Task: estimate the r2SCAN ΔSCF result for Sc replacing Si paired with B replacing C in 4H-SiC (4H polytype, charge 0, on the C site with 4 Si at 1.88 to 1.90 Å and the Si site with 4 C at 1.88 to 1.89 Å, atom: Sc with 3 C at 2.12 to 2.17 Å and 1 B at 2.22 Å, part of the defect) (remark: such values missed their lab check, which had only other elements).
Answer: Sc 2p XPS chemical shift vs. Sc on the Si site (q = -1) 1.16 eV, initial-state contribution to the Sc 2p core-level shift relative to substitutional Sc on the Si site in charge state -1 1.36 eV and core-hole screening contribution to the Sc 2p binding-energy shift with respect to substitutional Sc_Si with charge -1 -0.20 eV